When a neutral Au-on-Pt antisite in L12 PtAu3 (Pm-3m) (32-atom cell) is calculated with DFT (PBE) (remark: doubtful), the density of states N(E) averaged over approximately E_F ± 0.4 eV is 0.373 states/eV per atom. We ran DFT (PBE) on a neutral missing Si atom (V_Si) in CoCu2S4Si (I-42m) (32-atom cell) (remark: not the ground state) and found that its density of states N(E) averaged over approximately E_F ± 0.4 eV is 0.545 states/eV per atom, its spin polarization around the Fermi energy is -5.90 %, its net μ_spin per cell is 9.641 μ_B and its maximum atom-resolved spin moment is 2.065 μ_B. We ran r2SCAN meta-GGA on a Li dopant on a Mg site (Li_Mg) in η-MgZn2 (8.33% Li) and found that its density of states N(E) averaged over approximately E_F ± 0.4 eV is 0.235 states/eV per atom. We ran DFT (PBE) on a Mo dopant on a Hf site (Mo_Hf) in CHfNZr (R3m) (1 in 7) and found that its density of states N(E) averaged over approximately E_F ± 0.4 eV is 0.233 states/eV per atom.